DFT results

[r2SCAN+rVV10] slab model of the antipolar orthorhombic Pbca Hf0.5Zr0.5O2 (001) surface (free-standing, 6 cation layers), indexed on a 10.0 × 5.2 × 5.1 Å cell, Hf and Zr in alternate planes, bare (remark: not checked against measurements; the k-mesh can miss a band edge): mean IE of the two faces = 7.07 eV, electron affinity averaged over both surfaces = 3.09 eV, calculated band gap (counting any surface states) = 4.0 eV
[one-shot HSE06 on r2SCAN+rVV10 orbitals and geometries] a free-standing (001) film of 8 cation layers cut from monoclinic (P21/c) ZrO2, bare (remark: this method missed its lab check; the k-mesh can miss a band edge): E_vac − E_VBM(bulk) averaged over both surfaces = 8.33 eV
[one-shot HSE06 on r2SCAN+rVV10 orbitals and geometries] freestanding HfO2 membrane with (101) faces and 8 cation layers, derived from the polar oIII polymorph (Pca2_1), polar axis c, with 1 × (O replaced by NH) on each face per 36 Å² cell (remark: not checked against measurements; it may have no barrier to the lower form; sensitive to the arrangement of H; only metastable; the k-mesh can miss a band edge): IP of the P+ surface = 5.10 eV, IP (P⁻ surface) = 6.97 eV, electron affinity of the positive polar surface = 1.41 eV, EA (negative polar face) = 3.27 eV, calculated band gap (counting any surface states) = 3.7 eV